| formula | space group | method | ħω_p (intraband, unscreened) [eV] | smallest principal value of unscreened ħω_p [eV] | lowest plasmon energy [eV] | solar energy absorption of an opaque layer [%] | VLT (10 nm film) [%] | hyperbolic bandwidth [eV] |
|---|---|---|---|---|---|---|---|---|
| tetragonal Ti₃Rh₄Cu | P4/mmm | r2SCAN | 3.50 | 3.09 | 10.73 | 43 | 17 | 0.00 |